Computed values

Within TASK on r2SCAN geometries, MgZnO2 (Pmc21) with In on 6.25% of the Zn sites (1.3×10²¹ cm⁻³) (ordered alloy, periodic array of neutral dopants, at the undoped r2SCAN lattice, no spin-orbit coupling) (remark: the same calculation in HSE06 missed its lab check) is found to have a conductivity effective mass along a for the undoped host with rigid bands filled to the same electron concentration of 0.502 m₀, an optical mass for E ∥ b in the rigid-band model of the undoped crystal at matched electron density of 0.531 m₀ and a c-axis optical effective mass of the undoped host at the same electron density in the rigid-band approximation of 0.513 m₀.
MgZnO2 (Pmc21) with 12.5% of the Mg sites occupied by Ga (2.6×10²¹ cm⁻³) (ordered alloy, periodic array of neutral dopants, at the undoped r2SCAN lattice, no spin-orbit coupling) was studied in LAK on r2SCAN geometries (remark: the same calculation in HSE06 missed its lab check), where its conductivity effective mass along a for the undoped host with rigid bands filled to the same electron concentration equals 0.587 m₀, its optical mass for E ∥ b in the rigid-band model of the undoped crystal at matched electron density equals 0.606 m₀ and its c-axis optical effective mass of the undoped host at the same electron density in the rigid-band approximation equals 0.596 m₀.